{"formula": "a-In-Ga-O (cation ratio In:Ga = 2:1)", "case": "O atom (bonded to 3 In; 3.91 Å from the defect) at interstitial H (charge -1; as H on metal; nearest metals In at 1.8 Å, In at 2.2 Å, In at 2.5 Å, In at 3.0 Å and In at 3.2 Å)", "xc": "r2SCAN", "remark": "such values missed their lab check; a learned potential made the glass; usually not the lowest form at this charge; includes a lasting rearrangement of the glass", "C_Q (e²qQ/h) of ¹⁷O [MHz]": 4.21, "electric-field-gradient (EFG) asymmetry η": 0.82}